tantalum niobium nickel silicide (TaNbNi₂Si₄) in P4mm
functional: EV93
DOS near E_F (about ±0.4 eV): 0.530 states/eV per atom
spin polarization ratio near the Fermi energy: -9.93 %
largest single-site spin moment (m_max): 0.300 μB

Pb₈Sn₂Se₅Te₅ in P1, Cl_{Te} (site 2 of 5), substitution level 1/10
functional: DFT-HSE06
computed maximum gap around the Fermi energy: 0.412 eV
computed gap between the highest occupied and lowest unoccupied levels: 0.000 eV

CaAg₄Zn₂ intermetallic in I4/mmm, (100)-oriented surface, slab thickness = 10.4 Å
functional: DFT-r2SCAN
vacuum work function: 3.98 eV

CoPt₃ intermetallic, film, in (111) orientation,, ca. 11 Å thick, outermost cobalt exchanged for iron
functional: HSE03
vacuum work function: 5.29 eV

cesium potassium palladium hydride (CsKPdH₂) in I4mm, (110)-oriented surface, slab thickness = 6.0 Å
functional: HLE17
CBM depth below vacuum: 1.38 eV

Pd₂NiAu intermetallic in R3̄m
functional: MACE-MPA-0 (machine-learned potential)
lowest optical phonon frequency at Γ (imaginary shown as negative): 53.65 1/cm

As₂O₃, Si_{As} (site 2 of 2) in a sheet, substitution level 1/8
functional: DFT-HSE06
remark: doubtful
CBM depth below vacuum: 2.56 eV

palladium nickel telluride (Pd₂NiTe₆) in C2/m
functional: DFT-PBEsol
average volume per atom: 25.1 A^3/atom